PET-OMat-S (machine-learned potential) predicts that Co3PtAl4 (R3, rhombohedral) has a formation energy of -0.57 eV/atom. DFT (LDA) gives Fe3Pb (P6_3/mmc, hexagonal) a formation energy of 0.30 eV/atom. r²SCAN+D3(BJ)-ATM+SOC predicts that Zr4CN2 (I-4m2, tetragonal) has a formation energy of -1.46 eV/atom. DFT (PBEsol) predicts that Nb2RhNiCu2Al2 (P-4m2, tetragonal) has a formation energy of -0.36 eV/atom.